a device simulation on DFT inputs run on SrLaGaSnO6 (space group P21), wavelength: 248, thickness: 2000, diameter: 50, bias: 3, gap: HSE06, bands: semilocal, hole mobility: 10.6, shift: 0.28 (remark: with an input set by hand) finished: μ_h (photodiode) = 10.6 cm²/Vs